First-principles data

r²SCAN with semicore states gives an In atom (bonded to 5 O at 2.03 to 2.23 Å) in amorphous In-Ga oxide (In:Ga = 2:1) (defect-free, quenched sample 5) (remark: such values missed their lab check, which had only other elements; a learned potential made the glass; the sign means little, as η is near 1) a ¹¹⁵In quadrupolar coupling constant C_Q of -48 MHz. r²SCAN with semicore states predicts that an In atom (bonded to 5 O at 2.08 to 2.20 Å) in amorphous indium-gallium oxide (1:1 In:Ga) (sample 6, generated by quenching, no defect introduced) (remark: such values missed their lab check, which had only other elements; a learned potential made the glass) has a ¹¹⁵In quadrupolar coupling constant C_Q of -134 MHz. r2SCAN gives an In atom (bonded to 6 O; 3.66 Å from the defect) at an O vacancy (charge 0; the missing O was bonded to 1 In and 2 Ga; nearest metals Ga at 1.3 Å, Ga at 1.4 Å, In at 2.6 Å, Ga at 3.3 Å and In at 3.7 Å) in amorphous In-Ga oxide (In:Ga = 1:5) (remark: such values missed their lab check, which had only other elements; a learned potential made the glass; the sign means little, as η is near 1) a ¹¹⁵In quadrupolar coupling constant C_Q of 210 MHz and a quadrupole asymmetry parameter η of 0.99. LAK on r²SCAN geometries predicts that an In atom (bonded to 5 O; to 6 O without the defect; 2.67 Å from the defect) at an O vacancy (charge +2; the missing O was bonded to 2 In and 2 Zn; nearest metals Zn at 2.1 Å, In at 2.4 Å, Zn at 2.5 Å, In at 2.7 Å and In at 3.2 Å) in amorphous In-Zn oxide (In:Zn = 2:1) (remark: such values missed their lab check, which had only other elements; a learned potential made the glass; the sign means little, as η is near 1) has a ¹¹⁵In quadrupolar coupling constant C_Q of 155 MHz. r²SCAN with semicore states gives an In atom (bonded to 5 O at 2.08 to 2.16 Å) in In-Ga-Zn oxide (amorphous, 2:3:1 metal atomic ratio) (sample 8, generated by quenching, no defect introduced) (remark: such values missed their lab check, which had only other elements; a learned potential made the glass) a ¹¹⁵In quadrupolar coupling constant C_Q of 325 MHz. HSE06 on r²SCAN geometries predicts that an In atom (bonded to 5 O; 3.79 Å from the defect) at an O vacancy holding one H (charge -1; as H on metal; the missing O was bonded to 1 In and 2 Zn; nearest metals Zn at 1.7 Å, Zn at 1.9 Å, In at 2.1 Å, Zn at 3.3 Å and Zn at 3.5 Å) in amorphous indium-zinc oxide (1:1 In:Zn) (remark: such values missed their lab check, which had only other elements; a learned potential made the glass; it may ionize in a larger cell; metals trap two of the electrons, and in HSE06 such forms are almost never as stable as charge +1) has a ¹¹⁵In quadrupolar coupling constant C_Q of -157 MHz. LAK on r²SCAN geometries gives an In atom (bonded to 5 O; to 4 O without the defect; 3.40 Å from the defect) at an O vacancy holding one H (charge +1; as H on metal; the missing O was bonded to 2 In, 1 Ga and 1 Zn; nearest metals Ga at 1.8 Å, Zn at 2.1 Å, In at 2.2 Å, In at 2.5 Å and In at 3.4 Å) in In-Ga-Zn oxide (amorphous, 3:2:1 metal atomic ratio) (remark: such values missed their lab check, which had only other elements; a learned potential made the glass; the sign means little, as η is near 1) a ¹¹⁵In quadrupolar coupling constant C_Q of 310 MHz. HSE06 on r²SCAN geometries predicts that an In atom (bonded to 5 O; 3.44 Å from the defect) at interstitial H (charge +1; as a hydroxyl; nearest metals Zn at 2.6 Å, In at 2.6 Å, Ga at 2.6 Å, In at 2.7 Å and Zn at 2.8 Å) in amorphous InGaZnO4 (remark: such values missed their lab check, which had only other elements; a learned potential made the glass; includes a lasting rearrangement of the glass) has a ¹¹⁵In quadrupolar coupling constant C_Q of -182 MHz.